Formula & Symmetry & System & Theory & Remark & Result \\
\hline
gaseous SnH3(OH) & - & name: trihydrido(hydroxo)tin & binary-encounter-Bethe (BEB) theory on G0W0 levels//ωB97X-D3(BJ) & not checked against measurements & electron-impact TICS at 12 eV 0.0927 Å²; electron-impact TICS at 15 eV 0.989 Å²; electron-impact TICS at 20 eV 2.69 Å²; electron-impact TICS at 30 eV 5.00 Å²; electron-impact TICS at 50 eV 6.73 Å²; electron-impact TICS at 70 eV 7.04 Å² \\
Ru(CH3CH(CH2)CH3)Cl(CO)3* + H* → RuCl(CO)3* + CH3CH(CH3)CH3* on the Al/Ru-terminated RuAl(110) surface & - & - & harmonic transition-state theory on r²SCAN+rVV10//rev-vdW-DF2 & the same calculation in rev-vdW-DF2 missed its lab check on barriers; a ligand is bound by another atom than usual; a much lower path may exist; the slab's lower magnetic state isn't used & log10 of the forward rate constant in s⁻¹ at 200 °C, per site at unit coverages -6.0; log10 of the forward rate constant in s⁻¹ at 300 °C, per site at unit coverages -2.4; log10 of the forward rate constant in s⁻¹ at 400 °C, per site at unit coverages 0.0 \\
Cl-terminated Si(100)-(2×1) (one Cl per dimer atom) & - & etch step (*Si)2SnCl2 + Cl2(g) → (*Si)SnCl3 + *SiCl (Cl2 breaking the Sn-Si back bond; once the site has reacted with 1 Cl2; Sn in place of the reacting Si atom), computational cell spanning 1.18 nm² in the surface plane & r²SCAN+rVV10 & includes the strain of a crowded layer & zero-point contribution to the adsorption energy of the reactant 0.02 eV \\
MgZn3Se4 & P-43m, no. 215 & iridium-on-zinc substitution (IrZn), alloy with an ordered atomic arrangement & r2SCAN & the spin is unsure & m_loc(Ir), q = 0, PAW-sphere projection 1.81 Bohr magnetons; m_loc(Ir), q = -1, PAW-sphere projection 1.26 Bohr magnetons \\
clean TiO2 anatase (101) & - & reaction Ta(NMe2)5 → Ta(NMe2)4* + NMe2* (dissociative adsorption), cell cross-section 1.16 nm² parallel to the surface & r²SCAN+rVV10 & - & ZPE contribution to the adsorption energy of the precursor state before reaction -0.04 eV; ZPE(product) − ZPE(separated reactants) -0.01 eV \\
amorphous In-Ga-Zn oxide (In:Ga:Zn = 5:1:3) & - & O atom (neighbours Zn at 1.97 Å (which has 4 O), Zn at 1.99 Å (4 O), In at 2.07 Å (5 O), In at 2.20 Å (6 O)), defect-free, quenched sample 6, 1 eV broadening, energy scale calibrated to ZnO's measured peak & LAK with a full core hole on r²SCAN geometries & such values missed their lab check; a learned potential made the glass & oxygen K-edge photoabsorption onset (defined by σ reaching 0.25 Mb) 532.04 eV; intensity-weighted mean energy of the O K-edge absorption (528–548 eV) 538.36 eV; O K-edge NEXAFS peak position (1st of 2) 535.3 eV; E_peak (O K-edge XAS, 2nd of 2 peaks) 537.7 eV \\
diamond-cubic germanium & Fd-3m, no. 227 & interstitial titanium atom (Ti_i), at the measured lattice, charge +2, spin 1, about C3v symmetry, nucleus: Ge with 4 Ge at 2.44 to 2.57 Å and 1 Ti at 2.58 Å, 2.58 Å from the atom with the most spin, mean of 3 alike & r²SCAN on HSE06 geometries & a mean over unlike nuclei or directions; the isotropic part lacks core polarization & isotropic hyperfine coupling A_iso of the ⁷³Ge nucleus 5.94 MHz; b(⁷³Ge) (hyperfine tensor with A∥ = a + 2b) 0.24 MHz \\
the aqueous cleavage of the Si-Si bond of SiF3-Si(OH)3 (a cluster model of silicon) by F⁻ & - & 3 further explicit waters, etchant at 1 mol/L, associative path & r²SCAN-D4/SMD//B3LYP-D4 & this method missed its lab check & free energy of the fourth TS referenced to the isolated reactants, Si-O forming, H transferred, T = 25 °C 57.6 kJ mol⁻¹; Gibbs free energy of INT4 relative to the separated reactants (bond broken, new group on the centre) at 25 °C 19.6 kJ mol⁻¹; Gibbs free energy of the fifth transition state (2 H transfers) relative to the separated reactants at 25 °C 18.1 kJ mol⁻¹; ΔG of the product complex vs. separated reactants (25 °C) -165.2 kJ mol⁻¹ \\
monoclinic HfO2 & P21/c & Mg on Hf's site next to Ta on Hf's site, charge -2, spin 1/2, about C1 symmetry, nucleus: O with 3 Hf at 2.11 to 2.26 Å and 1 Ta at 2.21 Å, 2.21 Å from the atom with the most spin & DD-PBE0 on HSE06 geometries & the sign means little, as η is near 1 & ¹⁷O C_Q 1.02 MHz \\
In_i in amorphous Ga2O3 & - & +1 charge state, Fermi level at the middle of the gap, averaged over supercells using the most stable site in each & PBEsol on r²SCAN geometries & not checked against measurements; a learned potential made the glass; charge or spin leaves the guest in some cells & insertion energy relative to bulk In -1.69 eV; E_sol (ref. free In atom) -4.41 eV \\
reaction MoCp(CO)2(NO)* → Mo(CO)2(NO)* + (Cp)* on Mo(321) precovered with 10.8 NH per nm² & - & 1.67 nm² of surface per periodic cell & harmonic transition-state theory on r²SCAN+rVV10//rev-vdW-DF2 & the same calculation in rev-vdW-DF2 missed its lab check on clean surfaces' barriers; the barrier may be far too high, as the path may not begin at the reactant's lowest pose; only an estimate, as no saddle converged; may be too fast, as any rise to the separated fragments isn't counted & log10 of the reactive sticking coefficient at 300 °C, neglecting site blocking by the layer -3.8 \\
reaction Ru(PhEt)(chd)* + O* → Ru(cyclo[C(CH2CH2)CHCHCHCHCH])(chd)* + OH* on Ru(10-15) precovered with 5.9 O per nm² & - & 1.69 nm² cell, PhEt: ethylbenzene, chd: 1,3-cyclohexadiene & harmonic transition-state theory on optB88-vdW//rev-vdW-DF2 & the same calculation in rev-vdW-DF2 missed its lab check on clean surfaces' barriers; a bond is so stretched that an adsorbate may be little more than its pieces; the layer rearranges into a higher form than its reference, and a lower one may exist; the barrier may be far too high, as the path may not begin at the reactant's lowest pose; the search may have missed a lower arrangement of the layer; may be too fast, as any rise to the separated fragments isn't counted & log10 of the forward rate constant in s⁻¹ at 200 °C, per site at unit coverages -12.1; log10 of the forward rate constant in s⁻¹ at 300 °C, per site at unit coverages -7.8; log10 of the forward rate constant in s⁻¹ at 400 °C, per site at unit coverages -4.8 \\
the aqueous cleavage of the Sc-N bond of ScF2(H2O)-NHSc(OH)2(H2O) (a cluster model of ScN) by HF & - & 3 further explicit waters, etchant at 1 mol/L, a path on which the metal first binds the new group & ωB97M-V/SMD//B3LYP-D4 & this method missed its lab check; the change with temperature is unreliable; the metal has fewer neighbors than in many solids, so may react far more easily than its film; the metal may hold too few waters; ωB97M-V's barriers on metals are below measured ones; forms with a further bridge, which can be much lower, were left out & ΔG‡ at 80 °C (maximum rise in G from the reactants or any prior minimum) 56.0 kJ mol⁻¹; log10 k (Eyring, per bond, k in s⁻¹, 80 °C, 1 M etchant) 4.6 \\
alpha-quartz silicon(IV) oxide & P3221, no. 154 & complex of an interstitial potassium atom and a carbon-on-oxygen substitution (K_i–C_O), spin magnetic moments of 2 and 1 μB in charge states +1 and 0, respectively, metastable in charge state 0 & DD-r²SCAN & such values missed their lab check & relaxation energy in charge state +1, from the equilibrium geometry of charge state 0 1.30 eV; Huang–Rhys factor on the q = +1 potential energy surface, starting from the q = 0 structure 37; effective vibrational quantum ħΩ at charge +1 along the generalized coordinate Q between charge states +1 and 0 28 meV; relaxation energy in charge state 0, from the equilibrium geometry of charge state +1 1.24 eV; Huang–Rhys factor on the q = 0 potential energy surface, starting from the q = +1 structure 33; effective vibrational quantum ħΩ at charge 0 along the generalized coordinate Q between charge states +1 and 0 30 meV \\
amorphous In-Zn oxide (In:Zn = 1:5) & - & In atom (with a share of the trapped electrons; neighbours O at 2.15, 2.20, 2.22 and 2.28 Å; nearest metal Zn at 2.74 Å; 2.74 Å from the defect) at an O vacancy holding one H (charge -1; as H on metal; the missing O was bonded to 1 In and 3 Zn; nearest metals Zn at 1.8 Å, Zn at 2.0 Å, Zn at 2.2 Å, In at 2.7 Å and Zn at 3.0 Å) & r²SCAN ΔSCF & not checked against measurements; a learned potential made the glass; it may ionize in a larger cell; metals trap two of the electrons, and in HSE06 such forms are almost never as stable as charge +1; includes a lasting rearrangement of the glass; without the cell's charged background, about 0.2 eV higher per unit of positive charge & In 3d chemical shift in binding energy, referenced to the average of all In sites in the defect-free film -0.39 eV \\
CuScP2Se6 monolayer isostructural with monolayer CuInP2S6 & - & relaxed from a polar start, dipole pointing up & r²SCAN+rVV10 & not checked against measurements; another form is lower than the polar one & vertical distance between the topmost and bottommost atoms 3.50 Å; out-of-plane 2D polarisation (positive upwards) 4.24 pC/m; electric potential of the vacuum above relative to the vacuum below 0.479 V \\
interstitial H in amorphous In-Sb oxide (In:Sb = 5:1) & - & mean over sites & HSE06 (relaxed in HSE06) & a learned potential made the glass; not checked against measurements & minimum one-hop energy barrier, proton to another O atom, q = +1 0.70 eV \\
nickel monosilicide & Pnma, no. 62 & random substitution of nickel by rhodium, 24% of Ni sites, equivalent to 12.0 per 100 total lattice sites & PBEsol & a cell changed shape, which a film might not allow & N(E_F) 0.27 states/(eV atom) \\
wurtzite aluminium nitride & P63mc, no. 186 & antimony-on-nitrogen substitution (SbN), total spin moment of 1 μB in the +1 charge state and 0 μB in the 0 charge state & DD-r²SCAN & such values missed their lab check & relaxation energy in charge state +1, from the equilibrium geometry of charge state 0 0.76 eV; Huang–Rhys factor on the q = +1 potential energy surface, starting from the q = 0 structure 14; effective vibrational quantum ħΩ at charge +1 along the generalized coordinate Q between charge states +1 and 0 46 meV; relaxation energy in charge state 0, from the equilibrium geometry of charge state +1 0.81 eV; Huang–Rhys factor on the q = 0 potential energy surface, starting from the q = +1 structure 15; effective vibrational quantum ħΩ at charge 0 along the generalized coordinate Q between charge states +1 and 0 48 meV \\
MoSi2 & P6222 & C40 structure, in tension along [10-10], other stresses relaxed & r2SCAN & treated as a metal, though r2SCAN gives it a small gap & dilatation at 13.9% applied strain in tension 8.4 %; dilatation at 15% applied strain in tension 8.9 %; dilatation at 16.2% applied strain in tension 9.5 %; dilatation at 17.5% applied strain in tension 10.2 % \\
reaction 1/4 [CuCl]4(g) + 1/4 B2H6(g) → Cu(s) + 1/2 BHCl2(g) + 1/2 H2(g) & - & - & rev-vdW-DF2 & this method missed its lab check, putting depositions too far uphill & reaction energy (electronic) -0.51 eV; Δ_rG at 200 °C, p_i = 1 bar for every gas -0.82 eV; Δ_rG at 300 °C, p_i = 1 bar for every gas -0.87 eV; Δ_rG at 400 °C, p_i = 1 bar for every gas -0.93 eV \\
β-Si3N4(0001) surface terminated with 6.0 NH2 and 6.0 NH per nm² & - & band of the rock of NH2 bonded to Si (mixed with the motion of the slab's own bonds; 7 modes per cell) at the reacting site before the step N-H* + MoF6 → N-MoF5* + HF, cell covering 1.5 square nanometres & r²SCAN+rVV10 & not checked against measurements; other bonds also changed, which the equation doesn't show & infrared intensity per cell for polarization perpendicular to the surface 13 km/mol \\
Ni(CH2CHCH2)2* → Ni(CH2CHCH2)(CH2CCH2)* + H* over Ni-terminated δ-phase Ni2Si(100) (setting b < a < c) carrying 22.9 Ni atoms nm⁻² & - & 1.05 nm² of surface per periodic cell & RPBE//rev-vdW-DF2 & the program warned about an electronic state; the clean surface was searched harder than the layer; only an estimate, as no saddle converged; it binds differently on the clean surface & transition-state energy relative to that on the clean surface, both referenced to the gas phase -0.48 eV \\
hafnium zirconate & P21, no. 4 & rhenium-on-zirconium substitution (ReZr), alloy with an ordered atomic arrangement & HSE06 & - & zero-phonon line energy E_ZPL for capture of a hole by the defect with charge 0 3.04 eV; Franck–Condon relaxation energy on hole trapping by the 0 charge state 1.30 eV; average phonon energy for hole capture in charge state 0 65 meV; lower bound to the Huang-Rhys S factor for hole capture at a centre in charge state 0 20.0; classical hole capture barrier from the configuration coordinate diagram (initial charge 0) 0.58 eV; free-to-bound emission peak (radiative hole capture, initial q = 0) 1.74 eV \\
reaction Zr(CH3O)(MeCp)(CH3)* → Zr(MeCp)(CH3)* + CH3O* on Si-terminated ZrSi2(021) (axes c < a < b) & - & - & r²SCAN+rVV10//rev-vdW-DF2 & this method puts whole depositions too far uphill & reaction energy relative to isolated adsorbed species, without coadsorbate interactions -0.31 eV \\
ferroelectric orthorhombic ZrO2 (space group Pca21) with 1.56% of the anion sites occupied by N and 1.56% by H & - & relaxed lattice, Zr32O62NH simulation cell & PBEsol & not checked against measurements & direction-averaged optical permittivity 5.60 \\
trisilylamine adsorbed on fluorinated bixbyite In2O3(111), with 3.4 bridging F per nm² & - & coverage 0.56 per nm², intact & r²SCAN+rVV10 & at best metastable, as a reacted form is lower in r2SCAN+rVV10; a bond of the surface opens & min. d(N–In), adsorbate N to surface In 2.47 Å; min. d(Si–F), adsorbate Si to surface F 1.78 Å; maximum change in Si–N bond length upon adsorption 0.178 Å; maximum change in Si–H bond length upon adsorption 0.052 Å \\
aqueous-phase deprotonation step [Ta(C6H4O2)2(OH)(H2O)2] → [Ta(C6H4O2)2(OH)2]⁻ + H2O + H⁺ & - & ligand, in any protonation state: catecholate & ωB97M-V/SMD//B3LYP-D4 with no outer waters and a literature proton hydration energy & this method missed its lab check; the method's mean absolute error on like measurements is 4.1 log units & acid ionization constant (pK_a) at 25 °C -4.7; ΔG° of reaction at 25 °C -27.0 kJ mol⁻¹ \\
[Cu(H2O2)(O2)(H2O)4]+ in aqueous media & - & octahedral, triplet, ligand bound by 1 O and 1 OH, protonated at O and coordinated O; ligand, in any protonation state: peroxide & B3LYP-D4/C-PCM with no outer waters & a ligand is largely a radical, so the oxidation state is only formal & distance between copper and the coordinating oxygen of the ligand 1.979 Å; bond length from Cu to the ligand's OH 2.563 Å; distance from Cu to the nearest coordinated water oxygen 2.064 Å; longest Cu–water bond distance 2.282 Å \\
cubic gallium(III) antimonide & - & copper-on-gallium substitution (CuGa), most stable geometry for each charge state & DD-r²SCAN & not checked against measurements & minimum principal component of the elastic dipole tensor, charge state -1, Fermi level at the valence band maximum (positive for expansion) -7.4 eV; intermediate principal value of the force dipole tensor (elastic dipole, positive for dilation of the crystal) in the -1 charge state, E_F at the valence band top -0.8 eV; largest elastic dipole eigenvalue at charge -1, Fermi energy at the valence-band maximum (positive if the lattice expands) -0.8 eV \\
zircon-type ZrSiO4 & - & complex of a fluorine-on-oxygen substitution and an aluminum-on-silicon substitution (FO–AlSi), charge -1, spin 1/2, about Cs symmetry, nucleus: O with 1 Si at 1.62 Å and 2 Zr at 2.15 to 2.34 Å, 2.34 Å from the atom with the most spin & PBEsol on HSE06 geometries & - & isotropic ¹⁷O HFCC 2.00 MHz; axial component of the ¹⁷O hyperfine tensor, (A∥ − A_iso)/2 0.00 MHz; ¹⁷O C_Q -2.58 MHz; spin density integrated over the atom's Voronoi cell 0.006 electrons \\
ZrO2 (polar orthorhombic, No. 29) doped with Sc and W on 6.25% and 3.12% of the cation sites respectively & - & σ = 0, Zr29Sc2WO64 SQS (one configuration), monodomain, direction 1 = longest axis, direction 3 = +P defined from the fluorite structure & r²SCAN+rVV10 & - & clamped-ion piezoelectric constant e33 0.66 C m⁻²; internal-strain contribution to the piezoelectric constant e33 -2.43 C m⁻²; clamped-ion elastic modulus C33 425 GPa \\